Within PBEsol, Zn substituting for Al (site 1 of 3) in GaAlN2 (Cm) (1 in 9) is found to have an a of 11.57 Å, a lattice constant b of 3.154 Å, a c lattice constant of 7.481 Å, a ⟨d_NN⟩ (dopant site, 4-fold coordination) of 2.005 Å and a relative variation of the volume per atom of 0.730 %.
ZnMgSc₄O₈ (No. 216) was studied in rigid-ion Morse (force field), where its average volume per atom equals 11.9 Å3/atom.
InGaO3 (R3c) was studied in PBEsol, where its VRH shear modulus G equals 75.03 GPa, its Hill-averaged Young's modulus equals 196.9 GPa, its elastic stiffness coefficient c11 equals 323.9 GPa, its elastic stiffness coefficient c12 equals 158.0 GPa, its elastic stiffness coefficient c13 equals 104.1 GPa and its elastic stiffness coefficient c33 equals 234.5 GPa.
A slab model of the (110) surface of potassium chloride (roughly 8 Å in thickness, outermost K sites occupied by Na) was studied in r2SCAN (remark: doubtful: the cell isn't fully relaxed), where its ionization potential equals 6.32 eV.
Within PBE, SnSi₂Ge₃ (No. 8) is found to have an a of 7.096 Å, a lattice constant b of 12.31 Å and a c lattice constant of 7.107 Å.
Within r2SCAN+D3(BJ), the (11-20) surface of wurtzite AlP (P63mc) (5.8 Å film) is found to have a conduction band minimum below the vacuum level of 4.43 eV.
Within RPBE, Co2TaNb5S12 (P321) (remark: doubtful: it includes the strain energy of another functional's geometry) is found to have a heat of formation of -0.88 eV atom⁻¹.
A (111) slab of antifluorite potassium hexachloroplatinate (5.8 Å thick film) was studied in PBE, where its average nearest-neighbour interatomic distance equals 2.553 Å, its slab thickness between the outermost nuclei equals 2.719 Å and its minimum atomic pair distance r_min equals 2.350 Å.
HfSiC₂ (No. 156) was studied in PBE, where its heat of formation equals -0.11 eV atom⁻¹.
Within PBE, the (010) surface of TiIrSi2 (Pmc21) (9.3 Å film) is found to have a vacuum work function of 4.80 eV.
Ge at the As position (Ge_As) in AlNb₆As (No. 200) (1/4 substitution) was studied in PBEsol, where its DOS within ~0.4 eV of E_F equals 1.025 states/eV per atom.
Within PBEsol, SiGeO₄ (No. 20) is found to have a highest Γ-point phonon frequency of the simulation cell of 1094 1/cm and an energy relative to the composition-weighted average of SiO₂ and GeO₂ in their P41212 forms of 13.58 meV atom⁻¹.